monoclinic In₃AsSb₂ (Cc), P1 order with 56% unlike pairs by PBE → volume 34.1 Å³ per atom